Relaxed structures from a DFT study of interstitial Ar at the 90° Shockley partial in Si (Fd-3m)

They can include metastable forms and reference structures, such as a clean host or a free molecule. Learned potentials proposed many of the starting structures, and made any amorphous part.

The defect in the dipole's cell (ArSi576, charge +1, net moment 1 μB), relaxed in r2SCAN:
577
Lattice="18.8433 -18.9121 -0.0004 21.0148 18.9121 -0.0003 0 0 15.3992" pbc="T T T"
Si 16.455 -12.999 0.028
Si 23.09 -12.987 0.042
Si 18.671 -12.209 0.03
Si 25.261 -12.149 0.042
Si 11.924 -9.867 0.019
Si 25.227 -9.816 0.003
Si 7.48 -6.654 0.037
Si 9.711 -5.791 0.036
Si 38.148 -0.414 0.046
Si 32.928 6.639 0.019
Si 26.252 9.059 -0.001
Si 28.49 9.862 0.017
Si 15.176 12.2 0.009
Si 21.774 12.2 0.017
Si 23.986 12.994 0.032
Si 19.492 16.125 0.033
Si 21.023 -16.152 0.078
Si 16.555 -15.358 0.066
Si 9.705 -3.374 0.059
Si 5.091 -2.747 0.089
Si 35.353 2.738 0.072
Si 8.652 2.905 0.126
Si 4.354 3.573 0.09
Si 23.9 15.353 0.063
Si 4.773 -0.39 0.24
Si 2.523 0.406 0.153
Si 9.104 0.627 0.521
Si 11.367 0.635 1.426
Si 15.734 -0.397 1.704
Si 13.148 -3.478 1.824
Si 15.444 -2.744 1.829
Si 22.31 -0.391 1.828
Si 28.551 -0.437 1.846
Si 17.99 0.394 1.779
Si 24.532 0.419 1.832
Si 18.271 2.744 1.831
Si 11.777 2.918 1.788
Si 13.99 3.603 1.812
Si 15.266 -12.279 1.943
Si 15.263 -9.889 1.917
Si 21.944 -9.844 1.924
Si 28.535 -9.771 1.881
Si 17.5 -9.088 1.914
Si 10.808 -9.035 1.943
Si 24.14 -9.032 1.922
Si 17.537 -6.717 1.881
Si 24.151 -6.688 1.895
Si 30.771 -6.749 1.89
Si 10.828 -6.628 1.949
Si 13.083 -5.861 1.875
Si 19.768 -5.918 1.883
Si 26.355 -5.907 1.883
Si 32.94 -5.859 1.922
Si 19.868 -3.556 1.854
Si 26.409 -3.564 1.875
Si 28.613 -2.81 1.883
Si 22.097 -2.747 1.863
Ar 33.347 -0.088 1.928
Si 31.588 2.666 1.941
Si 24.911 2.757 1.873
Si 20.506 3.544 1.852
Si 27.203 3.51 1.887
Si 34.033 5.783 1.948
Si 14.052 5.943 1.85
Si 20.625 5.902 1.878
Si 27.306 5.882 1.908
Si 29.569 6.637 1.937
Si 16.257 6.711 1.869
Si 22.856 6.696 1.892
Si 9.697 6.821 1.869
Si 29.599 9.038 1.943
Si 16.282 9.057 1.897
Si 22.901 9.058 1.916
Si 11.926 9.84 1.881
Si 18.489 9.834 1.909
Si 25.131 9.847 1.928
Si 18.469 12.182 1.936
Si 20.664 12.983 1.948
Si 17.711 -16.149 1.985
Si 19.909 -15.352 1.995
Si 19.791 -12.997 1.958
Si 21.988 -12.198 1.96
Si 6.328 -5.886 1.968
Si 6.264 -3.514 2.003
Si 32.885 -3.471 1.95
Si 35.184 -2.937 1.961
Si 8.482 -2.648 2.019
Si 35.681 -0.658 2.025
Si 30.692 0.413 1.96
Si 39.085 0.406 2.037
Si 5.454 2.775 2.025
Si 34.009 3.353 1.961
Si 7.579 3.674 2.038
Si 7.518 6.007 1.971
Si 25.119 12.216 1.954
Si 20.577 15.338 1.977
Si 22.768 16.141 1.996
Si 1.47 -0.41 2.072
Si 5.837 0.428 2.187
Si 8.11 -0.309 2.379
Si 12.377 -0.303 3.423
Si 14.668 0.407 3.606
Si 12.03 -2.646 3.74
Si 19.039 -0.404 3.727
Si 14.992 2.753 3.731
Si 10.776 3.768 3.738
Si 18.626 -9.857 3.843
Si 25.226 -9.819 3.848
Si 14.157 -9.068 3.837
Si 20.84 -9.06 3.843
Si 27.422 -9.04 3.807
Si 14.191 -6.683 3.803
Si 20.862 -6.704 3.814
Si 27.418 -6.721 3.8
Si 29.637 -6.035 3.791
Si 16.442 -5.914 3.801
Si 23.072 -5.901 3.816
Si 29.635 -3.729 3.78
Si 16.538 -3.548 3.764
Si 23.153 -3.55 3.794
Si 18.793 -2.758 3.777
Si 25.362 -2.758 3.798
Si 25.482 -0.402 3.794
Si 21.277 0.408 3.764
Si 27.667 0.381 3.798
Si 28.258 2.693 3.846
Si 21.576 2.757 3.786
Si 17.213 3.541 3.76
Si 23.83 3.556 3.804
Si 17.319 5.898 3.791
Si 23.953 5.916 3.822
Si 10.782 6.074 3.781
Si 13.001 6.749 3.781
Si 19.538 6.688 3.808
Si 26.204 6.691 3.838
Si 19.58 9.043 3.834
Si 13.005 9.069 3.804
Si 21.794 9.839 3.846
Si 15.194 9.863 3.814
Si 15.168 12.208 3.84
Si 21.025 -16.153 3.927
Si 16.538 -15.368 3.886
Si 16.444 -13.009 3.869
Si 23.09 -12.988 3.89
Si 18.662 -12.216 3.873
Si 25.261 -12.151 3.889
Si 11.92 -9.873 3.861
Si 7.481 -6.654 3.888
Si 9.711 -5.792 3.886
Si 9.706 -3.375 3.909
Si 31.746 -2.803 3.911
Si 5.092 -2.748 3.938
Si 35.329 2.727 3.874
Si 30.597 3.424 3.93
Si 4.355 3.572 3.939
Si 30.665 5.824 3.892
Si 32.921 6.63 3.872
Si 26.249 9.066 3.856
Si 28.49 9.862 3.872
Si 21.775 12.197 3.873
Si 17.379 12.934 3.887
Si 23.987 12.99 3.885
Si 17.324 15.264 3.949
Si 23.901 15.35 3.918
Si 19.477 16.126 3.92
Si 38.068 -0.417 3.998
Si 2.531 0.406 4.002
Si 8.652 2.905 3.976
Si 4.778 -0.391 4.084
Si 35.823 0.401 4.082
Si 31.046 -0.568 4.217
Si 9.105 0.627 4.371
Si 11.365 0.636 5.275
Si 28.944 -0.638 5.436
Si 15.733 -0.397 5.564
Si 17.99 0.394 5.65
Si 11.775 2.919 5.638
Si 28.52 -9.785 5.729
Si 30.732 -6.771 5.723
Si 17.549 -6.701 5.732
Si 24.148 -6.703 5.741
Si 13.085 -5.861 5.724
Si 19.779 -5.908 5.736
Si 26.352 -5.938 5.726
Si 26.394 -3.608 5.713
Si 13.149 -3.478 5.675
Si 19.877 -3.549 5.71
Si 28.603 -2.929 5.696
Si 15.444 -2.744 5.683
Si 22.106 -2.743 5.722
Si 22.315 -0.39 5.711
Si 24.535 0.423 5.736
Si 18.27 2.744 5.688
Si 24.91 2.762 5.74
Si 20.506 3.545 5.716
Si 13.987 3.605 5.662
Si 14.05 5.945 5.703
Si 20.624 5.902 5.736
Si 16.253 6.716 5.713
Si 9.689 6.81 5.718
Si 16.278 9.063 5.738
Si 11.903 9.824 5.724
Si 17.7 -16.148 5.823
Si 19.899 -15.35 5.836
Si 13.088 -13.03 5.793
Si 19.787 -12.996 5.803
Si 15.315 -12.221 5.791
Si 21.985 -12.2 5.807
Si 15.29 -9.849 5.766
Si 21.941 -9.849 5.771
Si 17.52 -9.064 5.764
Si 10.813 -9.036 5.791
Si 24.136 -9.043 5.77
Si 10.831 -6.629 5.798
Si 32.91 -5.959 5.772
Si 6.329 -5.885 5.819
Si 32.851 -3.625 5.802
Si 35.002 -2.792 5.82
Si 31.931 2.683 5.812
Si 27.197 3.526 5.77
Si 34.172 3.507 5.81
Si 27.306 5.894 5.772
Si 7.512 6.001 5.821
Si 22.856 6.696 5.754
Si 29.567 6.654 5.811
Si 29.6 9.049 5.803
Si 22.901 9.058 5.773
Si 18.489 9.826 5.767
Si 25.131 9.846 5.787
Si 18.473 12.17 5.806
Si 25.12 12.215 5.809
Si 20.664 12.985 5.801
Si 20.584 15.339 5.841
Si 22.774 16.144 5.85
Si 6.264 -3.513 5.853
Si 8.482 -2.648 5.868
Si 34.592 -0.454 5.91
Si 1.49 -0.406 5.923
Si 39.123 0.419 5.908
Si 5.45 2.772 5.875
Si 7.575 3.67 5.888
Si 32.274 0.332 5.992
Si 5.834 0.427 6.037
Si 8.108 -0.309 6.229
Si 12.37 -0.303 7.271
Si 28.047 0.317 7.46
Si 14.655 0.409 7.456
Si 29.643 -6.044 7.648
Si 29.65 -3.741 7.63
Si 16.543 -3.543 7.617
Si 23.193 -3.531 7.643
Si 18.801 -2.754 7.633
Si 25.414 -2.739 7.635
Si 12.029 -2.647 7.589
Si 19.056 -0.401 7.596
Si 25.744 -0.395 7.561
Si 21.307 0.404 7.647
Si 28.385 2.668 7.638
Si 14.985 2.754 7.581
Si 21.585 2.754 7.646
Si 17.203 3.546 7.608
Si 10.774 3.769 7.588
Si 17.313 5.904 7.638
Si 10.779 6.075 7.631
Si 12.995 6.757 7.632
Si 16.567 -15.351 7.745
Si 16.463 -12.991 7.72
Si 23.088 -12.987 7.739
Si 18.677 -12.203 7.724
Si 25.259 -12.151 7.739
Si 11.932 -9.855 7.714
Si 18.639 -9.843 7.693
Si 25.226 -9.818 7.699
Si 14.17 -9.053 7.688
Si 20.853 -9.049 7.693
Si 27.422 -9.041 7.659
Si 7.482 -6.65 7.74
Si 14.197 -6.672 7.655
Si 20.881 -6.691 7.664
Si 27.423 -6.722 7.653
Si 16.449 -5.906 7.653
Si 23.095 -5.887 7.665
Si 9.713 -5.792 7.735
Si 35.372 2.754 7.737
Si 30.723 3.399 7.725
Si 23.842 3.549 7.674
Si 30.713 5.81 7.722
Si 23.959 5.91 7.682
Si 19.533 6.689 7.66
Si 26.211 6.683 7.704
Si 32.952 6.658 7.721
Si 19.578 9.042 7.688
Si 12.997 9.08 7.654
Si 26.254 9.061 7.714
Si 15.197 9.845 7.668
Si 21.789 9.844 7.697
Si 28.491 9.868 7.727
Si 15.171 12.178 7.69
Si 21.773 12.202 7.724
Si 17.355 12.986 7.711
Si 23.986 12.996 7.735
Si 17.271 15.336 7.74
Si 19.448 16.149 7.749
Si 21.018 -16.15 7.773
Si 9.707 -3.375 7.758
Si 31.791 -2.883 7.751
Si 5.093 -2.745 7.789
Si 38 -0.404 7.78
Si 35.75 0.4 7.769
Si 8.65 2.905 7.826
Si 4.35 3.573 7.786
Si 23.903 15.354 7.77
Si 4.78 -0.388 7.939
Si 2.534 0.41 7.857
Si 31.368 -0.598 8.057
Si 9.105 0.628 8.22
Si 11.364 0.636 9.125
Si 29.184 -0.59 9.291
Si 15.719 -0.395 9.409
Si 13.146 -3.476 9.525
Si 28.673 -2.867 9.543
Si 15.44 -2.743 9.532
Si 22.457 -0.392 9.543
Si 17.969 0.4 9.491
Si 18.261 2.75 9.535
Si 11.774 2.919 9.488
Si 13.984 3.608 9.513
Si 13.111 -13.005 9.648
Si 15.334 -12.203 9.642
Si 15.302 -9.834 9.617
Si 21.952 -9.838 9.623
Si 28.52 -9.784 9.582
Si 17.532 -9.052 9.614
Si 10.818 -9.03 9.642
Si 24.148 -9.027 9.621
Si 30.733 -6.761 9.59
Si 17.562 -6.69 9.582
Si 24.171 -6.682 9.592
Si 10.831 -6.625 9.649
Si 32.926 -5.986 9.626
Si 13.086 -5.857 9.575
Si 19.794 -5.899 9.585
Si 26.378 -5.905 9.577
Si 26.45 -3.563 9.559
Si 19.9 -3.539 9.558
Si 22.139 -2.736 9.568
Si 24.76 0.387 9.552
Si 24.982 2.74 9.577
Si 20.496 3.547 9.56
Si 27.288 3.459 9.593
Si 27.343 5.85 9.612
Si 14.046 5.949 9.553
Si 20.621 5.901 9.581
Si 29.596 6.638 9.641
Si 16.252 6.712 9.567
Si 22.849 6.702 9.597
Si 9.688 6.811 9.569
Si 29.61 9.041 9.644
Si 16.279 9.055 9.592
Si 22.9 9.062 9.618
Si 11.901 9.832 9.583
Si 18.481 9.845 9.607
Si 25.128 9.854 9.632
Si 18.456 12.197 9.631
Si 20.653 12.995 9.644
Si 17.71 -16.144 9.677
Si 19.905 -15.346 9.691
Si 19.795 -12.99 9.655
Si 21.992 -12.192 9.658
Si 6.329 -5.878 9.666
Si 32.88 -3.661 9.653
Si 6.268 -3.509 9.7
Si 35.017 -2.774 9.665
Si 8.485 -2.648 9.717
Si 34.771 -0.411 9.732
Si 39.063 0.41 9.709
Si 31.991 2.696 9.653
Si 5.447 2.774 9.724
Si 34.21 3.539 9.661
Si 7.572 3.672 9.738
Si 7.511 6.003 9.671
Si 25.121 12.221 9.655
Si 20.563 15.35 9.671
Si 22.758 16.149 9.691
Si 1.451 -0.401 9.754
Si 32.548 0.378 9.773
Si 5.846 0.43 9.883
Si 8.114 -0.308 10.078
Si 12.365 -0.302 11.124
Si 14.651 0.41 11.306
Si 12.027 -2.646 11.441
Si 19.063 -0.4 11.408
Si 21.317 0.404 11.428
Si 14.984 2.755 11.43
Si 10.773 3.768 11.439
Si 18.644 -9.838 11.544
Si 14.175 -9.048 11.538
Si 20.859 -9.044 11.544
Si 27.428 -9.026 11.511
Si 14.2 -6.668 11.504
Si 20.89 -6.685 11.513
Si 27.432 -6.703 11.508
Si 29.647 -5.995 11.512
Si 16.452 -5.903 11.5
Si 23.107 -5.88 11.515
Si 29.652 -3.678 11.512
Si 16.545 -3.541 11.461
Si 23.217 -3.523 11.491
Si 18.803 -2.751 11.471
Si 25.449 -2.73 11.491
Si 25.905 -0.406 11.468
Si 28.35 0.277 11.456
Si 28.449 2.658 11.518
Si 21.591 2.754 11.472
Si 17.202 3.548 11.461
Si 23.849 3.547 11.481
Si 17.313 5.905 11.492
Si 23.961 5.909 11.511
Si 10.778 6.074 11.482
Si 19.532 6.69 11.503
Si 26.212 6.683 11.519
Si 12.994 6.757 11.484
Si 19.578 9.043 11.523
Si 12.997 9.08 11.507
Si 26.255 9.062 11.547
Si 15.2 9.837 11.524
Si 21.789 9.845 11.542
Si 15.178 12.168 11.549
Si 21.02 -16.147 11.625
Si 16.575 -15.345 11.6
Si 16.469 -12.985 11.574
Si 23.091 -12.983 11.59
Si 18.682 -12.198 11.576
Si 25.262 -12.145 11.591
Si 11.938 -9.847 11.566
Si 25.231 -9.81 11.551
Si 7.48 -6.647 11.584
Si 9.712 -5.791 11.586
Si 9.705 -3.375 11.61
Si 31.819 -2.875 11.578
Si 5.094 -2.745 11.633
Si 38.034 -0.399 11.643
Si 35.382 2.76 11.598
Si 30.76 3.414 11.565
Si 4.352 3.576 11.639
Si 30.732 5.821 11.565
Si 32.965 6.67 11.573
Si 28.49 9.872 11.562
Si 21.774 12.202 11.562
Si 17.359 12.984 11.558
Si 23.986 12.997 11.579
Si 17.278 15.334 11.581
Si 23.904 15.355 11.605
Si 19.454 16.15 11.599
Si 31.637 -0.555 11.677
Si 2.539 0.412 11.675
Si 35.801 0.411 11.659
Si 8.649 2.905 11.676
Si 4.782 -0.388 11.773
Si 9.1 0.627 12.074
Si 11.36 0.636 12.979
Si 15.731 -0.396 13.251
Si 22.387 -0.389 13.343
Si 17.988 0.396 13.323
Si 24.646 0.403 13.312
Si 11.774 2.919 13.338
Si 28.521 -9.78 13.432
Si 30.729 -6.75 13.445
Si 17.557 -6.693 13.43
Si 24.163 -6.69 13.447
Si 13.086 -5.859 13.425
Si 19.788 -5.901 13.431
Si 26.368 -5.917 13.438
Si 26.425 -3.581 13.43
Si 13.148 -3.477 13.375
Si 19.892 -3.543 13.399
Si 15.443 -2.743 13.378
Si 22.127 -2.738 13.403
Si 18.271 2.746 13.379
Si 24.942 2.75 13.399
Si 20.507 3.546 13.398
Si 27.232 3.501 13.392
Si 13.985 3.606 13.363
Si 14.049 5.946 13.402
Si 20.624 5.904 13.425
Si 27.32 5.878 13.436
Si 16.252 6.715 13.423
Si 22.856 6.697 13.438
Si 9.688 6.814 13.419
Si 11.9 9.84 13.433
Si 18.49 9.827 13.449
Si 17.708 -16.143 13.536
Si 19.905 -15.345 13.547
Si 13.108 -13.009 13.505
Si 19.793 -12.99 13.509
Si 15.331 -12.206 13.495
Si 21.99 -12.194 13.511
Si 15.299 -9.838 13.468
Si 21.948 -9.841 13.475
Si 17.529 -9.055 13.464
Si 10.815 -9.032 13.493
Si 24.144 -9.032 13.473
Si 10.831 -6.627 13.5
Si 32.925 -5.981 13.474
Si 6.327 -5.884 13.516
Si 32.875 -3.656 13.501
Si 28.64 -2.896 13.463
Si 35.021 -2.801 13.511
Si 39.152 0.425 13.525
Si 31.978 2.712 13.507
Si 34.206 3.534 13.52
Si 7.512 6.003 13.522
Si 29.573 6.662 13.461
Si 16.28 9.061 13.452
Si 22.901 9.059 13.463
Si 29.601 9.055 13.482
Si 25.131 9.847 13.475
Si 18.476 12.17 13.459
Si 25.118 12.217 13.501
Si 20.667 12.985 13.489
Si 20.59 15.339 13.503
Si 22.778 16.146 13.533
Si 6.262 -3.512 13.551
Si 8.48 -2.648 13.568
Si 29.119 -0.615 13.615
Si 1.508 -0.402 13.593
Si 34.753 -0.446 13.574
Si 32.53 0.397 13.59
Si 5.449 2.773 13.574
Si 7.574 3.671 13.588
Si 5.827 0.427 13.735
Si 8.102 -0.309 13.93
Si 12.374 -0.303 14.971
Si 31.097 -0.579 15.119
Si 14.663 0.408 15.152
Si 27.758 0.38 15.243
Si 16.444 -5.911 15.35
Si 16.542 -3.546 15.31
Si 23.168 -3.541 15.342
Si 18.799 -2.756 15.318
Si 25.381 -2.747 15.341
Si 12.028 -2.647 15.29
Si 19.056 -0.403 15.256
Si 25.552 -0.393 15.291
Si 21.304 0.405 15.273
Si 28.282 2.7 15.335
Si 14.99 2.753 15.278
Si 21.586 2.755 15.322
Si 30.611 3.446 15.347
Si 17.211 3.542 15.307
Si 23.844 3.547 15.331
Si 10.776 3.77 15.289
Si 17.318 5.9 15.34
Si 10.782 6.076 15.331
Si 12.999 6.755 15.331
Si 18.632 -9.85 15.396
Si 14.161 -9.064 15.389
Si 20.846 -9.054 15.395
Si 27.423 -9.036 15.364
Si 14.193 -6.679 15.355
Si 20.87 -6.698 15.363
Si 27.421 -6.717 15.366
Si 29.639 -6.031 15.385
Si 23.081 -5.894 15.365
Si 29.641 -3.725 15.394
Si 31.765 -2.822 15.376
Si 35.942 0.421 15.394
Si 30.672 5.839 15.384
Si 23.958 5.909 15.361
Si 19.537 6.69 15.354
Si 26.21 6.681 15.371
Si 19.579 9.046 15.378
Si 13.003 9.078 15.351
Si 21.793 9.842 15.392
Si 15.197 9.858 15.382
Si 17.386 12.932 15.386
Si 17.337 15.262 15.378
